Computed values

At the PBEsol level, a (100) slab of YPt3As (space group I4mm, #107) (film thickness 8.0 Å) shows a work function of 4.06 eV.
At the HSE06 level, a Ge_Sb center in ScPd6Sb (space group P4/mmm, #123) (1/4 substitution) shows a density of states within about 0.4 eV of the Fermi energy of 0.271 states/eV per atom.
At the HSE06 level, a Sc_Yb center (20-fold site) in YbCuAl2 (space group C2/m, #12) (1/9 substitution) (remark: doubtful: it includes the strain energy of another functional's geometry) shows a substitutional energy of 0.04 eV.
According to r2SCAN, Ru2Co (space group P-3m1, #164) has a total magnetic moment per atom of 0.77 μB/atom.
According to PBEsol, Co4Ni4Cu5Ru (space group Pm, #6) has an avg. distance from Cu to its 12 NNs of 2.512 Å and an avg. distance from Ru to its 12 NNs of 2.536 Å.
At the LDA level, a (110) slab of FePtCu2 (space group P4mm, #99) (film thickness 9.5 Å) shows a total magnetic moment per atom of 0.76 μB/atom.
At the HSE06 level, a Sn_In center (site 3 of 4) in In2GaPAs2 (space group P3m1, #156) (1/12 substitution) shows a calculated maximum bandgap in the neighbourhood of the Fermi energy of 0.261 eV and a calculated energy gap between occupied and unoccupied states of 0.000 eV.
At the PET-OMAD-S (machine-learned potential) level, Mg3MoN3 (space group Cmcm, #63) shows a formation energy from the elements of -0.68 eV atom⁻¹.